Computed values

Q: What does HSE give for interstitial hydrogen close to the interface of amorphous Al2O3 with the (001) face of In2O3 in the bixbyite structure (at a depth of 2.3 Å inside bixbyite In2O3 measured from interface 1, with 1 O bond(s) in the +1 charge state and 2 In bond(s) in the -1 charge state) (remark: one site in one model; one charge is only metastable; this method missed its lab check; includes rebonding)?
A: The vertical level above valence band of bixbyite In2O3 (charge 0 to +1) is 0.29 eV, the reorganisation energy released in charge state +1 after vertical charge transition from 0 is 5.11 eV and the ΔQ (+1/0) is 5.4 amu^½ Å.